compound, space group, system, theory, remark, result
Co2In2SnSb, No. 8, -, r²SCAN-L, -, calculated bandgap 0.00 eV
CdZn4Te5, No. 82, "neutral Te vacancy (next to 1 Cd and 3 Zn), simulation box of 30 atoms", r2SCAN, -, calculated largest energy gap near the Fermi level 1.716 eV; calculated energy gap between occupied and unoccupied states 1.716 eV
Sc6RhAs2, No. 189, -, r2SCAN, -, formation energy from the elements -0.97 eV per atom
YScSb2, Pmmn, -, PET-MAD-S 1.6 (machine-learned potential), -, formation energy from the elements -1.26 eV per atom
Y3ZrO, Pm-3m, "neutral Y interstitial, 40-atom cell", BLYP, -, electronic density of states near the Fermi level (within about 0.4 eV) 1.027 states/eV per atom
TaMoSe3Te, -, "Cr at the Mo position (next to 3 Se and 3 Te) in a sheet, sublattice concentration 1/6", r2SCAN, -, total spin magnetic moment of the cell 0.005 μ_B; maximum site-projected spin moment 2.438 μ_B
KCr3S5, No. 12, "neutral Cr vacancy (site 4 of 4), simulation box of 36 atoms", r²SCAN+rVV10, not the ground state, total spin magnetic moment of the cell 30 μ_B; maximum site-projected spin moment 2.864 μ_B
ZrFeNi4, F-43m, -, r2SCAN, -, volume per atom 12.5 Å³ per atom
Cs2InCl5, No. 107, "Tl at the In position, sublattice concentration 1/4", r2SCAN, -, unit-cell edge length a 7.727 Å; c-axis lattice parameter 9.788 Å; average distance from the dopant site to its 5 nearest neighbors 2.539 Å; volumetric strain based on volume per atom 0.350 %
Mg4Ti2SiGeN8, No. 6, -, AM05, doubtful: it includes the strain energy of another functional's geometry, Mg2TiSiN4–Mg2TiGeN4 mixing energy (Pmn21 endmembers as reference) 2.210 meV per atom
Y8Ge3PS4, No. 166, "neutral antisite S on the Ge sublattice, 32-atom supercell, referenced to the pure elements", r²SCAN+SOC, doubtful: it includes the strain energy of another functional's geometry, ΔE_f -2.65 eV
SrMgAu2Ge2, No. 12, "Li at the Au position, sublattice concentration 1/8", PBEsol, doubtful, substitution energy 0.48 eV
Pt3TeSSe4, No. 143, "neutral antisite Pt on the Se sublattice (site 2 of 2), simulation box of 27 atoms", rMS-RPBEl, -, electronic density of states near the Fermi level (within about 0.4 eV) 0.232 states/eV per atom
PdNi4In, No. 216, "Cu at the Ni position, 6.25% Cu doping", r2SCAN, -, unit-cell edge length a 6.724 Å; average distance from the dopant site to its 6 nearest neighbors 2.393 Å; volumetric strain based on volume per atom 0.423 %
MgYAgCu, F-43m, "neutral Mg vacancy, 32-atom cell, from the pure elements", r2SCAN, doubtful, ΔE_f 1.87 eV
V3Mo2Rh, No. 123, "(110) facet, 6.4 Å thin film", HSE12, doubtful: it includes the strain energy of another functional's geometry, surface energy σ 3.05 J/m2